Task: estimate the optB86b-vdW on r²SCAN geometries result for diffusion of interstitial Mn in Ti3SiC2 in P6_3/mmc.
Answer: m_Mn at the TS 2.46 Bohr magnetons

Task: estimate the DFT (r2SCAN) result for a pair of Mn atoms, each substituting for Ir, in Ir in Fm-3m (separated by 2.73 Å in a supercell with 108 lattice sites, nominal site-to-site distance 2.72 Å, 4 host atoms adjacent to both, local moments oppositely aligned).
Answer: magnetic moment on the Mn atom 3.55 Bohr magnetons

Task: estimate the DFT (r2SCAN) result for the Mn_Cu-B_i pair in Cu in Fm-3m (108-site cell, d_pair = 2.06 Å, 4 host neighbors in common, CN(B–Cu) = 5).
Answer: magnetic moment on the Mn atom 3.61 Bohr magnetons and magnetic moment on the B atom 0.09 Bohr magnetons

Q: What does DFT (r2SCAN) give for the Mn_Ru-N_i pair in Ru in P6_3/mmc (cell with 96 lattice sites, defect–defect distance 4.26 Å, 1 bridging host atom, N 6-fold coordinated to Ru) (remark: the functionals find different magnetic states)?
A: The magnetic moment on the Mn atom is 3.12 Bohr magnetons and the magnetic moment on the N atom is 0.00 Bohr magnetons.

Q: What does RPBE on r²SCAN geometries give for the Mn(Nb) defect in Nb in Im-3m?
A: The magnetic moment on the Mn atom is 2.62 Bohr magnetons.

Q: What does DFT (r2SCAN) give for diffusion of interstitial Mn in Hf in P6_3/mmc?
A: The m_Mn at the TS is 0 Bohr magnetons, the saddle-point relaxation volume is 13.6 Å3 and the shortest Mn-Hf interatomic distance at the saddle point is 2.18 Å.

Task: estimate the optB86b-vdW on r²SCAN geometries result for the Mn(i) defect in Ta2AlC in P6_3/mmc.
Answer: magnetic moment on the Mn atom 1.59 Bohr magnetons